## aqueous [Hf(CO3)(OH)2(H2O)3], pentagonal bipyramidal, singlet, ligand bound by 2 O; ligand, in any protonation state: carbonate
B3LYP-D4/C-PCM with no outer waters results
length of the shortest bond between Hf and the ligand's O: 2.168 Å
longest bond length from Hf to the ligand's O: 2.173 Å
Hf–OH bond length: 2.012 Å
distance from Hf to the nearest coordinated water oxygen: 2.277 Å
longest Hf–O(H2O) bond: 2.342 Å

## [Hf(HO2)(O2)(OH)3(H2O)]²⁻(aq), distorted pentagonal bipyramidal, singlet, ligand bound by 3 O, protonated at O; ligand, in any protonation state: peroxide
B3LYP-D4/C-PCM with no outer waters results
length of the shortest bond between Hf and the ligand's O: 2.075 Å
longest bond length from Hf to the ligand's O: 2.222 Å
shortest Hf–OH bond length: 2.088 Å
longest Hf–OH bond length: 2.140 Å
Hf–OH2 bond length: 2.425 Å

## aqueous [Hf(O2)(OH)3(H2O)2]⁻ ion, distorted pentagonal bipyramidal, singlet, ligand bound by 2 O; ligand, in any protonation state: peroxide
B3LYP-D4/C-PCM with no outer waters results
length of the shortest bond between Hf and the ligand's O: 2.066 Å
longest bond length from Hf to the ligand's O: 2.079 Å
Hf–OH bond length: 2.081 Å
distance from Hf to the nearest coordinated water oxygen: 2.391 Å
longest Hf–O(H2O) bond: 2.412 Å